Simulation summary

crystal & case & theory & Bader atomic charge at a single In site (distance to defect centre: 4.5 Å) [e] & Bader atomic charge at a single In site (distance to defect centre: 4.6 Å) [e] \\
\hline
cubic diindium trioxide & Si–H defect pair (Si(In)–Hᵢ), +2 charge state, on the indium site with 6 oxygen neighbors between 2.13 and 2.23 Å & r2SCAN meta-GGA & 1.93 & 1.91 \\